{"compound": "AuK5O2Te", "space_group": "P4/mmm", "method": "BLYP", "remark": "without LO-TO splitting", "highest zone-center phonon [cm-1]": 532}
{"compound": "ZrSnCl6", "space_group": "R-3", "system": "+0.8% strain applied along the [0001] axis", "method": "DFT-r2SCAN", "lowest optical phonon at the zone centre (negative if imaginary) [cm⁻¹]": 34.58}
{"compound": "GaPtNiLa", "space_group": "R3m", "method": "DFT-PBEsol", "remark": "doubtful", "mean Fermi velocity [10⁵ m/s]": 4.585}
{"compound": "Cd2Mg3ZnTe6", "space_group": "P1", "method": "DFT-r2SCAN", "mean distance from Mg to its 4 nearest neighbours [Å]": 2.792}
{"compound": "BiCo4Mn4Sb3", "space_group": "P-43m", "method": "DFT-PBEsol", "magnetic moment [μB/atom]": 1.0}
{"compound": "V2Ta3TiN6", "space_group": "R32", "system": "at the lattice parameters of TiTa3Nb2N6", "method": "PBEsol+DMFT", "largest lasting moment of a d shell in the paramagnet [μB]": 0.331, "largest instantaneous moment of a d shell [μB]": 1.775, "mass enhancement of the quasiparticles": 1.272}
{"compound": "Ru3Zn", "space_group": "P-6m2", "system": "-1% biaxial strain in the (10-10) plane", "method": "SCAN+rVV10", "density of states within about 0.2 eV of the Fermi level [states/eV per atom]": 0.512, "mean Fermi velocity [10⁵ m/s]": 5.424}
{"compound": "Ni4PdFe", "space_group": "F-43m", "method": "DFT-HSE06", "computed band gap [eV]": 0.0}
{"compound": "Al5InAsSb5", "space_group": "P3m1", "system": "(11-20) biaxial strain, ε = +3%", "method": "TM", "volume [Å³/atom]": 30}
{"compound": "CdSiS3", "space_group": "R-3", "method": "r²SCAN+D3(BJ)", "electron effective mass [m_e]": 0.56}
{"compound": "L12 Pt3Ag", "space_group": "Pm-3m", "system": "-1.6% uniaxial strain along [001]", "method": "DFT-PBEsol", "mean Fermi velocity [10⁵ m/s]": 4.311, "energy relative to the unstrained cell [meV/atom]": 1.438, "uniaxial stress, positive in tension [GPa]": -1.878}
{"compound": "ZnMg3Li4As4", "space_group": "P-43m", "method": "DFT-HSE06", "remark": "doubtful: it includes the strain energy of another functional's geometry", "energy of mixing from LiMgAs and LiZnAs in the F-43m structure [meV/atom]": 8.648}
{"compound": "PtRhGe", "space_group": "F-43m", "method": "DFT-HSE06", "volume [Å³/atom]": 16}
{"compound": "BiLiNa3Cs2As", "space_group": "Pm", "method": "DFT-r2SCAN", "formation energy [eV/atom]": -0.5}
{"compound": "In6NP2As3", "space_group": "P3m1", "system": "(0001) biaxial strain, ε = +2%", "method": "DFT-r2SCAN", "remark": "without LO-TO splitting", "highest zone-center phonon [cm-1]": 500}
{"compound": "WSTe", "space_group": "R3m", "system": "+1% biaxial strain in the (0001) plane", "method": "SevenNet-0+D3(BJ) (machine-learned potential)", "lowest optical phonon at the zone centre (negative if imaginary) [cm⁻¹]": 23.56}
{"compound": "CuRhZr4", "space_group": "Cmmm", "method": "r²SCAN+rVV10", "volume [Å³/atom]": 19}
{"compound": "SnCo2Y", "space_group": "I4/mmm", "system": "at the lattice parameters of YRh2Sn", "method": "DFT-r2SCAN", "mean distance to the nearest neighbour [Å]": 2.868, "mean distance from the Co site to its 14 nearest neighbours [Å]": 3.056}
{"compound": "MoRuRhSi", "space_group": "I4/mmm", "method": "PET-OMat-S (machine-learned potential)", "volume [Å³/atom]": 14}
{"compound": "SiGe3", "space_group": "R3m", "system": "-3% biaxial strain in the (0001) plane", "method": "r²SCAN50", "computed smallest direct gap [eV]": 3.917, "energy relative to the unstrained cell [meV/atom]": 29.45, "mean in-plane stress, positive in tension [GPa]": -7.695}
{"compound": "In4SSe3Te2", "space_group": "R3m", "method": "HSE06+D3(BJ)", "density of states within about 0.2 eV of the Fermi level [states/eV per atom]": 0.100}
{"compound": "Cu4Zr6TiSc", "space_group": "I4mm", "system": "+2.4% biaxial strain in (001), no Poisson relaxation", "method": "DFT-r2SCAN", "remark": "without LO-TO splitting", "highest zone-center phonon [cm-1]": 230}
{"compound": "NiIr3", "space_group": "P-6m2", "method": "DFT-PBEsol", "resistivity at 300 K [μΩ cm]": 15}
{"compound": "SnCdAg2Se2S2", "space_group": "Pm", "method": "PET-OMAD-S (machine-learned potential)", "bulk modulus [GPa]": 52}
{"compound": "Li2CsSb", "space_group": "R-3m", "method": "DFT-HSE06", "computed band gap [eV]": 1.2}
{"compound": "Zr2SSeTe2", "space_group": "P3m1", "system": "+0.8% strain applied along the [11-20] axis", "method": "rVV10", "lowest optical phonon at the zone centre (negative if imaginary) [cm⁻¹]": 18.94}
{"compound": "SnB2O3H2", "space_group": "P31m", "system": "on the lattice of SnB2O3F2", "method": "DFT-HSE06", "computed smallest direct gap [eV]": 5.315}
{"compound": "InBa2PO6", "space_group": "Fm-3m", "system": "(001) biaxial strain, ε = +2.25%", "method": "PET-OMat-S (machine-learned potential)", "lowest optical phonon at the zone centre (negative if imaginary) [cm⁻¹]": 111.8}
{"compound": "Hf3NbRh2", "space_group": "P4/mmm", "method": "DFT-PBEsol", "density of states within about 0.2 eV of the Fermi level [states/eV per atom]": 0.710, "shear modulus (Hill average) [GPa]": 47.87, "Young's modulus (Hill average) [GPa]": 131.5, "elastic constant C11 [GPa]": 221.2, "elastic constant C12 [GPa]": 193.7, "elastic constant C13 [GPa]": 121.9}
{"compound": "NiHf3", "space_group": "P4/mmm", "method": "DFT-HSE06", "bulk modulus [GPa]": 120}
{"compound": "Cu2O", "space_group": "Fm-3m", "method": "DFT-HSE06", "lowest optical phonon at the zone centre (negative if imaginary) [cm⁻¹]": -347.0}
{"compound": "In2Co2Ge", "space_group": "P-3m1", "method": "DFT-r2SCAN", "density [g/cm³]": 8.796, "mean distance to the nearest neighbour [Å]": 2.516, "lattice constant a [Å]": 4.074, "lattice constant c [Å]": 5.517, "mean distance from the In site to its 11 nearest neighbours [Å]": 2.844}